Simulation summary

1. Nb2CN (space group P63/mmc), (11-20) surface, 7.8 Å film: PBEsol E_vac − E_F 3.74 eV
2. TiWSi (space group Pnma), (001) surface, 8.0 Å film: r2SCAN E_vac − E_F 4.54 eV
3. NbRhAs2 (space group Pnma), (001) surface, 12.7 Å film: HSE06 E_vac − E_F 4.57 eV
4. VNbCSn (space group P-6m2, hexagonal), (11-20) slab, film 7.9 angstroms in thickness: HSE12 E_vac − E_F 3.89 eV
5. PdFeSb4 (space group P21/c, monoclinic), (001) slab, film 9.6 angstroms in thickness: r2SCAN E_vac − E_F 4.39 eV
6. Al2Ag3Au8 (space group Cmmm, orthorhombic), (010) slab, film 7.5 angstroms in thickness: HSE06 (remark: doubtful: the k-mesh, or the interpolation on it, may be too coarse) E_vac − E_F 4.20 eV
7. Nb4InB2P (space group P-6m2), (11-20) surface, 6.5 Å film: HSE06 E_vac − E_F 3.75 eV
8. Rh4Ir, thin (110)-oriented layer, ~8 Å thick ({210} of the parent cubic lattice), outermost Rh replaced by Co: r2SCAN E_vac − E_F 4.50 eV
9. CuIr2Nb, thin (100)-oriented layer, t_film ≈ 8 Å, surface ∥ parent {110}_tet, Ag replacing the outermost Cu: HSE06 E_vac − E_F 4.49 eV
10. BiPd4Pt4 (space group I4/mmm, tetragonal), (100) slab, film 12.7 angstroms in thickness: r2SCAN+SOC E_vac − E_F 4.73 eV
11. Cu5Ta (space group P4/mmm, tetragonal), (101) slab, film 10.5 angstroms in thickness: OFR2 E_vac − E_F 4.46 eV
12. BiAgSr (space group P4/nmm, tetragonal), (001) slab, film 22.5 angstroms in thickness: HSE06 E_vac − E_F 2.58 eV
13. Pd2PtTe6 (space group R-3, rhombohedral), (11-20) slab, film 10.5 angstroms in thickness: HISS E_vac − E_F 5.24 eV
14. Zn6Ni5Mn (space group Immm, orthorhombic), (001) slab, film 11.3 angstroms in thickness: HISS E_vac − E_F 4.36 eV
15. FeMn2 (space group C2/c, monoclinic), (001) slab, film 7.8 angstroms in thickness: vdW-DF-cx E_vac − E_F 4.86 eV
16. Au3BaSi (space group R3m, rhombohedral), (11-20) slab, film 16.9 angstroms in thickness: LDA (remark: doubtful: the cells may differ in a second way, such as a distortion that only some of them made, so their differences needn't come from the stated change) E_vac − E_F 3.94 eV